methylated amorphous SiO2 (a model of SiOCH), with 2.8 Si-CH3 and 1.4 OH per nm², reaction [C4H10O3P]* + Ru(chd)(CO)3 → [C4H10O3P]Ru(chd)(CO)2* + CO (Ru(chd)(CO)3 = tricarbonyl(1,3-cyclohexadiene)ruthenium) at a full inhibitor layer of butylphosphonic acid (bound by BuPO3H2 + OH* → PC4H10O3* + H2O; 0.7 per nm²), 1.45 nm² cell by r²SCAN+rVV10 (remark: an unconfirmed saddle; one patch of a glass that a learned potential made; the slab may have a lower form) => d(Ru–O) of the reacting pair at the TS 3.07 Å, d(Ru–C) of the reacting pair at the TS 2.79 Å